TbBiBr6 (C2) / r2SCAN+rVV10 (remark: 4f levels left out) / E above hull: 7 meV atom⁻¹ / mass per unit volume: 5.03 g/cm3 / formation energy with SOC: -1.428 eV/atom
ordered Rb<sub>0.2</sub>K<sub>0.8</sub>Br (Immm) / r2SCAN+rVV10 / E above hull: 4 meV atom⁻¹ / energy of cohesion: 3.17 eV/atom / mass per unit volume: 2.96 g/cm3